Computed values

[BEEF-vdW] Fe4 Mg1 Sn6 (001) [I-42m, tetragonal], 9.5 Å thick film: net moment = 0.80 μB/atom